{"compound": "low-density a-InGaZnO4 model with ρ = 5.24 g·cm⁻³", "system": "O atom (bonded to 4 In; 2.85 Å from the defect) at interstitial H (charge -1; as H on metal; nearest metals Ga at 1.6 Å, Zn at 1.7 Å, In at 3.3 Å, Ga at 3.4 Å and In at 3.4 Å)", "method": "r²SCAN", "remark": "not checked against measurements; a learned potential made the glass; usually not the lowest form at this charge; without the cell's charged background, about 0.2 eV higher per unit of positive charge; with the core hole its sign may differ", "initial-state contribution to the O 1s binding energy shift from the average over O atoms in the defect-free film [eV]": 0.35, "defect-induced initial-state shift in the O 1s binding energy of the same atom [eV]": 0.02}